First-principles data

Task: estimate the LDA result for Cs2SnCl5Br (space group I4mm).
Answer: CBM effective mass 0.51 mₑ

Q: What does HSE06+D3 give for SnGeS2Se2 (space group Cm) ((100) in-plane biaxial strain of +2%, no out-of-plane cell relaxation) (remark: doubtful)?
A: The CBM effective mass is 0.36 mₑ.

Q: What does r²SCAN give for barium indium oxide (space group C2/m)?
A: The CBM effective mass is 0.32 mₑ.

Q: What does GGA-PBEsol give for Ba2MgB2O6 (space group R-3m)?
A: The CBM effective mass is 0.48 mₑ.